Computed values

Zn5Cu3 in No. 123 / PET-OMAD-S (machine-learned potential) (remark: doubtful: it relaxed to a cell whose proportions differ from the given one's by over 8%) / volume per atom 12.7 Å³/atom
CaZr2SeO8 in Cmmm, on the lattice of CaZr2TeO8 / GGA-PBEsol / calculated E_gap 0.72 eV
antiperovskite Na3TeH / DD-RSH-CAM / calculated minimum direct band gap 4.505 eV
Sr6Te4SSe in No. 12 / r²SCAN / formation enthalpy -2.14 eV per atom
Ga2S2Te in No. 9, +1.5% uniaxial strain along [100] / B1WC / calculated E_gap 2.68 eV
Ca4S3Se in P4/mmm, at 1 GPa / HISS / volume per atom 23.5 Å³/atom
SrPd2Au in R-3m / GGA-PBEsol / formation enthalpy -0.46 eV per atom
RbKNaAs in No. 216 / SCAN+rVV10 / formation enthalpy -0.43 eV per atom